DFT results

We ran a fit to the RPA's screening (on r2SCAN's bands) on CaO2 (I4/mmm) and found that its range-separation parameter of the model dielectric function is 1.49 Å⁻¹.